| formula | system | method | remark | result |
|---|---|---|---|---|
| amorphous In-Zn mixed oxide with a molar In-to-Zn ratio of 1:2 | O atom (bonded to 2 In and 2 Zn; to 2 In and 1 Zn without the defect; 3.53 Å from the defect) at interstitial H (charge +1; as a hydroxyl; nearest metals Zn at 2.3 Å, Zn at 2.5 Å, In at 2.7 Å, In at 2.7 Å and In at 2.7 Å) | LAK on r2SCAN geometries | such values missed their lab check; a learned potential made the glass | ¹⁷O NMR quadrupolar coupling parameter C_Q -2.43 MHz |
| amorphous In-Zn mixed oxide with a molar In-to-Zn ratio of 1:5 | Zn atom (bonded to 5 O; to 4 O without the defect; 2.96 Å from the defect) at an O vacancy with one H 4.0 Å away (charge -1; as H on metal; the missing O was bonded to 4 Zn; the metals nearest to the vacant site are In at 1.9 Å, Zn at 2.0 Å, Zn at 2.0 Å, Zn at 2.0 Å and In at 3.2 Å) | r2SCAN meta-GGA | such values missed their lab check; a learned potential made the glass; it may ionize in a larger cell; metals trap two of the electrons, and in HSE06 such forms are almost never as stable as charge +1 | ⁶⁷Zn quadrupolar coupling constant C_Q -15.7 MHz; quadrupolar asymmetry 0.88 |
| initially bare Ir(100), after adsorbing 13.6 N per nm² | reaction NH3(g) → N(surface) + 3/2 H2(g), 1.18 nm² cell | r2SCAN+rVV10 | this method missed its lab check; a rebuilt layer, which a real surface needn't reach | ΔE<sub>r</sub> averaged over coverage from 0 to this value 1.28 eV |
| a-InGaZnO (In:Ga:Zn = 2:3:1) | O atom (bonded to 1 In and 2 Ga; 3.10 Å from the defect) at an O vacancy holding two H (charge +2; as one H on metal and a hydroxyl; the missing O was bonded to 1 In, 2 Ga and 1 Zn; nearest metals Ga at 1.8 Å, Ga at 2.3 Å, In at 2.4 Å, Zn at 2.8 Å and Ga at 3.4 Å) | LAK on r2SCAN geometries | such values missed their lab check; a learned potential made the glass | ¹⁷O NMR quadrupolar coupling parameter C_Q 4.70 MHz |
| first transition state in the aqueous cleavage of the B-O bond of B(OH)2-OSi(OH)3 (a cluster model of borosilicate glass) by HF | 6 further explicit waters, etchant at 1 mol/L, associative path; at this point: B-F forms and H transfer | ωB97M-V/SMD//B3LYP-D4 | - | bond order (Wiberg) of the B–O linkage to the departing fragment 0.85; central B atomic charge (IAO) 0.91 e; charge of the departing O atom in the intrinsic atomic orbital basis -0.88 e; B-F WBO (bond being formed) 0.27 |
| TiN(100) (clean surface) | Al atom (in C4H10Al; bonded to 2 C, and to N and Ti of the surface) of the adsorbed product of the step AlEt3 → AlEt2* + Et*, at a coverage of 0.86/nm² | RPBE ΔSCF on r2SCAN+rVV10 geometries | not checked against measurements; the product may have lower forms | core-level Al 2p3/2 binding-energy shift (relative to Al bonded to 3 C in gaseous AlEt3, after adding the adsorbate-free surface's work function) -3.73 eV |
| amorphous Ga-Zn mixed oxide with a molar Ga-to-Zn ratio of 5:1 | O atom (bonded to 3 Ga at 1.83 to 2.06 Å), defect-free, melt-quenched sample 7 | r2SCAN with semicore states | such values missed their lab check; a learned potential made the glass | ¹⁷O NMR quadrupolar coupling parameter C_Q 4.92 MHz |
| elementary step MoF<sub>5</sub>* + Zn* ⟶ MoF<sub>4</sub>* + ZnF* on Zn-precovered Mo(110) at 14.3 Zn per nm² | lateral cell area: 1.12 nm² | RPBE//rev-vdW-DF2 | the saddle has no imaginary mode on a rigid slab; the barrier may be too low, as DFT didn't follow the whole path; a lower minimum lies just before the saddle; DFT didn't follow the whole path; the top lies below the separated reactants or products | ΔE‡ from the separately adsorbed reactants -0.06 eV |
| zero-bias junction of w-Al<sub>0.67</sub>Sc<sub>0.33</sub>N(0001) with Ti-terminated TiN(111) on both sides | 8 cation planes thick, ordered alloy with zigzag chains of the rarer cation, rock-salt TiN strained to fit the film, single domain, with Ga in place of all the outermost cations at its top interface, polarized away from the top interface, planes counted from the interface that the polarization points away from | r2SCAN+rVV10 | not checked against measurements; the electrode is strained by up to 5.6%; an interface reacted | N(E<sub>F</sub>) in cation plane 7 0.0063 per eV per cation; N(E<sub>F</sub>) in cation plane 8 0.022 per eV per cation |
| gas-phase dissociative electron attachment e⁻ + PH(NEt2)2 → PH(NEt2)⁻ + NEt2 | - | B2GP-PLYP-D3(BJ)//ωB97X-D3(BJ) | not checked against measurements | 0 K thermochemical threshold energy 2.12 eV |
| one C atom on free-standing graphene with a divacancy whose 4 rim atoms are replaced by N and O in turn | - | r2SCAN+rVV10 | barely checked against measurements; a lower state that displaces an atom of the sheet isn't counted | adsorption energy E<sub>ads</sub> at the most favourable site (referenced to the free atom, positive means bound) 3.11 eV; ΔE<sub>trap</sub> at the deepest site (relative to a pristine-sheet adatom, negative if trapped) -2.10 eV |
| Ga-O bond-breaking reaction in wet etching of Ga silicate (cluster model [Ga(OH)<sub>3</sub>-OSi(OH)<sub>3</sub>]⁻) by aqueous H<sub>3</sub>PO<sub>4</sub> | extra explicit waters: 3, etchant: 1 M, path: new group binds to the metal first | ωB97M-V/SMD//B3LYP-D4 | this method missed its lab check; the metal has fewer neighbors than in many solids, so may react far more easily than its film; the metal may hold too few waters; ωB97M-V's barriers on metals are below measured ones; forms with a further bridge, which can be much lower, were left out | ΔG‡ at 25 °C (maximum rise in G from the reactants or any prior minimum) 36.5 kJ/mol; decadic logarithm of the Eyring–Polanyi rate per bond in s⁻¹ at 25 °C with etchant at 1 mol dm⁻³ 6.4 |
| fluorinated w-ZnO(10-10) (11.9 F/nm²) | ligand transfer F* + CH3COOH → CH3COO* + HF, which hands CH3COO to a top Zn atom (originally bonded to 4 F and 1 O), A = 1.34 nm² per surface cell | r2SCAN+rVV10 | the surface is metastable, as it has a lower form | zero-point correction to the activation barrier from the adsorbed state -0.03 eV; ZPE(TS) − ZPE(separated reactants) 0.00 eV; zero-point energy correction to the pre-reaction adsorption energy 0.03 eV; zero-point energy correction to the reaction energy, from separated reactants to separated products -0.08 eV |
| reaction Zr(CH3O)(MeCp)2(CH3)(g) + 5/2 [AlI3]2(g) + 9/2 H2(g) → ZrAl3(s) + Al(MeCp)(g) + Al(CH3)I2(g) + cyclo[C(CH2)CHCHCHCH](g) + CO(g) + 13 HI(g) | - | RPBE//rev-vdW-DF2 | this method missed its lab check, putting depositions too far uphill | reaction energy from total electronic energies 17.32 eV; Gibbs free energy change at 200 °C for gaseous reactants and products each at 1 bar 9.81 eV; Gibbs free energy change at 300 °C for gaseous reactants and products each at 1 bar 8.46 eV; Gibbs free energy change at 400 °C for gaseous reactants and products each at 1 bar 7.14 eV |
| the fifth transition state in the aqueous cleavage of the Si-N bond of Si(NH2)F2-NHSiH3 (a cluster model of silicon nitride) by HO2⁻ (keeping its O-O bond) | 3 further explicit waters, etchant at 1 mol/L, associative path; at this point: Si-N breaks | ωB97M-V/SMD//B3LYP-D4 | - | bond order (Wiberg) of the Si–N linkage to the departing fragment 0.06; central Si atomic charge (IAO) 1.92 e; charge of the departing N atom in the intrinsic atomic orbital basis -1.02 e |
| elementary step WOCl<sub>4</sub>* → WCl<sub>4</sub>* + O* on tetragonal WSi<sub>2</sub>(112) (Si termination) with N(CH<sub>3</sub>)<sub>2</sub> pre-adsorbed at 3.2 per nm² | lateral cell area: 1.24 nm² | RPBE//rev-vdW-DF2 | the barrier may be far too high, as the path may not begin at the reactant's lowest pose; the surface itself rearranges; the path may rise further; only an estimate, as no saddle converged; the reactant is unbound in this method, so this means little | activation energy (E<sub>a</sub>) relative to the adsorbed reactant state 0.96 eV |